First-principles data

At the r²SCAN level, the (10$\bar{1}$0) face of ZrCrGe (zirconium chromium germanide) in P$\bar{6}$2m (thickness t = 11.7 Å) (remark: doubtful: it includes the strain energy of another functional's geometry) shows a surface energy of 2.3 J/m².